DFT results

Calculations on tetragonal CuNb7 in P4/mmm, tetragonal with DFT-r2SCAN (remark: doubtful: the average over energy may be far from the value at the Fermi level itself, and can even change the other way) yield a near-Fermi-level density of states (DOS, window half-width ≈ 0.2 eV) of 0.967 states/eV per atom. With DFT-r2SCAN, we obtain for SrTa2S5O in Cm an a-axis length of 6.270 Å, a unit cell dimension b of 10.26 Å, a cell parameter along the c axis of 6.288 Å, a mass per unit volume of 5.161 g/cm³, a ⟨dNN⟩ of 2.284 Å and a conventional unit cell angle β of 94.99 degrees. With PET-OMAD-S (machine-learned potential), we obtain for Cu2ZnSiSe2Te2 in Fmm2 (-2% uniaxial strain along [001]) (remark: without LO-TO splitting) an ω_max(Γ) of 364 1/cm. With SevenNet-0 (machine-learned potential), we obtain for Ba3Bi2O5Se in P4/mmm a wavenumber of the lowest-lying optical phonon at the Brillouin zone centre (negative if imaginary) of -43.80 1/cm.